SrAg2Zn (space group R3m), neutral H interstitial, 32-atom cell by HISS -> density of states within about 0.4 eV of the Fermi energy 0.353 states/eV per atom
Pd8Al, (001)-oriented film, thickness ≈ 8 Å, Si substituted for the outermost Al by PBEsol -> average nearest-neighbor distance ⟨dNN⟩ 2.552 Å, out-of-plane distance between the outermost atoms 5.849 Å, nearest-neighbour distance from a substitution site to the rest of the slab 2.441 Å
Zn8Se3Te5 (space group P3m1), Cl substituting for Se (site 3 of 3), 1 in 9 by PBEsol (remark: doubtful: the k-mesh, or the interpolation on it, may be too coarse) -> average distance from the dopant site to its 4 nearest neighbors 2.661 Å
KCN(010) slab (space group Cc, no. 9), 6.5 Å thick layer by HSE12 -> E_vac − E_VBM 7.29 eV